Computed values

When Hf3Co3Ge2Si (P-62m) is calculated with PET-OMat-S (machine-learned potential), the formation energy per atom is -0.7 eV/atom.
When AlB7N8 (P-6m2) (1 GPa) is calculated with r²SCAN+D3(BJ), the V/N is 10 Å³/atom.
When ordered Na1.5Li0.5O (Pn-3m) is calculated with DFT (PBEsol), the me* is 0.37 m_e.
When NbGaSe2Te2 (P-6m2) is calculated with LDA+SOC, the calculated E_gap is 0.0 eV.
When ZrTa (P-3m1) is calculated with DFT (PBEsol), the average DOS within approximately ±0.2 eV of the Fermi level is 1.499 states/eV per atom and the average electron speed at the Fermi level is 2.954 10⁵ m/s.
When ReWS4 (P-3m1) (on the lattice of TaWS4) is calculated with DFT-LDA, the average DOS within approximately ±0.4 eV of the Fermi level is 0.464 states/eV per atom and the maximum local spin moment is 0.001 μ_B.
We ran DFT (PBEsol) on a free-standing 2D crystal of WSSe (biaxial strain ε∥ = +3.2%) and found that its harmonic average of the effective mass of holes over crystal directions is 1.556 m_e, its E_strain is 29.61 meV/atom and its mean in-plane 2D stress (positive = tensile) is 4.625 N/m.
We ran DFT (PBE) on lithium manganese selenide (LiMn2Se4) (Fd-3m) and found that its formation energy per atom is -0.6 eV/atom.
When SnZn2GeN4 (Pc) (+2% uniaxial deformation along [100]) is calculated with PET-OMat-S (machine-learned potential), the V/N is 13 Å³/atom.
When Ti2SrGeO6 (P4/mmm) (2 GPa) is calculated with DFT (PBEsol), the a-axis length is 3.854 angstrom, the cell length c is 7.697 angstrom, the mass per unit volume is 5.113 g cm⁻³, the average nearest-neighbour interatomic distance is 2.079 angstrom, the min. Ti–1NN distance is 1.898 angstrom and the maximum first-shell bond length around titanium is 1.950 angstrom.
We ran HSE06@PBE on Ga2S2Te (I41md) (+1.6% biaxial strain in the (001) plane) and found that its calculated E_gap is 2.9 eV.
We ran DFT-LDA on HfTa2ZrSi4 (Pmm2) (+3% biaxial strain in the (001) plane) and found that its average DOS within approximately ±0.2 eV of the Fermi level is 0.407 states/eV per atom, its E_strain is 20.78 meV/atom and its mean in-plane stress (negative in compression) is 6.782 GPa.